Crystal; Space group; Case; Functional; Remark; Result
CdO; Pnma; on the lattice of HgO; LDA; -; highest zone-centre vibration of the computed cell 617.5 cm⁻¹
CuO; Pca21; on the lattice of SnO; rVV10; doubtful; highest zone-centre vibration of the computed cell 553.5 cm⁻¹
HfTi2CN; Imm2; -; PET-OMat-S (machine-learned potential); -; "highest zone-centre vibration of the computed cell 643.0 cm⁻¹; energy of mixing from HfTi2N2 and HfTi2C2 in the Immm structure -26.56 meV/atom"
Mo3WO12; P1; -; PBEsol; -; "highest zone-centre vibration of the computed cell 1029 cm⁻¹; energy of mixing from WO3 and MoO3 in the P21/c structure 2.814 meV/atom"
IrSn2; Fm-3m; -; MACE-MPA-0 (machine-learned potential); -; highest zone-centre vibration of the computed cell 150.6 cm⁻¹
AlGaP2; Pmn21; -; PBEsol; -; "highest zone-centre vibration of the computed cell 455.1 cm⁻¹; energy of mixing from AlP and GaP in the P42/mnm structure 4.084 meV/atom"
NaN3; C2/m; -; PBEsol; -; highest zone-centre vibration of the computed cell 2177 cm⁻¹
InSbO4; P21/c; -; r²SCAN; -; highest zone-centre vibration of the computed cell 770.2 cm⁻¹
LiAuS; Cmme; -; PBEsol; -; highest zone-centre vibration of the computed cell 390.1 cm⁻¹
K2InGaH4; Amm2; -; r²SCAN; -; "highest zone-centre vibration of the computed cell 1622 cm⁻¹; energy of mixing from KGaH2 and KInH2 in the Cmcm structure 4.828 meV/atom"
Zr2N2Se; C2/m; -; HSE06; -; highest zone-centre vibration of the computed cell 682.6 cm⁻¹
Ca4ClF3At4; I-42m; -; HSE06+D3; -; highest zone-centre vibration of the computed cell 313.6 cm⁻¹
TaTiSi4; F222; -; MACE-MPA-0 (machine-learned potential); -; "highest zone-centre vibration of the computed cell 372.3 cm⁻¹; energy of mixing from TiSi2 and TaSi2 in the Fddd structure 6.924 meV/atom"
Hf4Se4Te3S; P3m1; -; r2SCAN+D3(BJ); -; "highest zone-centre vibration of the computed cell 284.6 cm⁻¹; energy of mixing from HfSeTe and HfSeS in the P3m1 structure 5.036 meV/atom"
PbSnTeSe; P21/m; -; r²SCAN; -; highest zone-centre vibration of the computed cell 122.5 cm⁻¹
KLiAg3NBr2; R3m; -; PET-OMat-S (machine-learned potential); -; highest zone-centre vibration of the computed cell 524.5 cm⁻¹